Formula	Space group	System	Functional	Remark	ΔEf [eV]
InGa6P7 (indium gallium phosphide)	R3m	neutral indium antisite on the phosphorus site (site 4 of 7), 42-atom supercell, referenced to the pure elements	MACE-MPA-0+D3(BJ) (machine-learned potential)	-	2.39
Hf2Zr3MoN6 (hafnium zirconium molybdenum nitride)	P31m	neutral molybdenum antisite on the hafnium site, 36-atom supercell, referenced to the pure elements	PBEsol	-	3.37
MoGeSi	P4/nmm	neutral vacancy on the silicon sublattice, 24-atom supercell, referenced to the pure elements	MACE-MPA-0 (machine-learned potential)	-	1.83
NbFe4Pd	F-43m	neutral Fe vacancy, 24-atom cell, from the pure elements	SevenNet-0 (machine-learned potential)	-	0.59
InGaAsSb	Pmn21	neutral As vacancy, 32-atom cell, from the pure elements	HSE06	doubtful: it includes the strain energy of another functional's geometry	3.22
intermetallic Zr4PtGa3	Pmm2	neutral vacancy on the gallium sublattice (site 2 of 3), 32-atom supercell, referenced to the pure elements	r²SCAN	-	3.03
Sr2Zn3Al4Si (strontium zinc aluminum silicide)	P-4m2	neutral interstitial zinc, 30-atom supercell, referenced to the pure elements	PBEsol	-	2.15
ordered In0.25Ga0.25Al0.5P	R3m	neutral vacancy on the phosphorus sublattice (next to 1 Al and 3 In), 32-atom supercell, referenced to the pure elements	PET-OMat-S (machine-learned potential)	-	1.94
intermetallic Sr2NiCu	R3m	neutral vacancy on the strontium sublattice (site 2 of 2), 28-atom supercell, referenced to the pure elements	r²SCAN+rVV10	-	2.30
ordered Mg0.5Zn0.5Se	Cm	neutral vacancy on the zinc sublattice (site 1 of 3), 24-atom supercell, referenced to the pure elements	PBEsol	doubtful: it relaxed to a cell whose proportions differ from the given one's by over 8%	3.59
Sc3C2Sb	P63/mmc	neutral vacancy on the scandium sublattice (6-fold site), 36-atom supercell, referenced to the pure elements	r²SCAN	-	8.75
ordered In0.5Al0.5P0.25Sb0.75	Pm	neutral vacancy on the antimony sublattice (site 1 of 3), 32-atom supercell, referenced to the pure elements	PBEsol	doubtful	1.22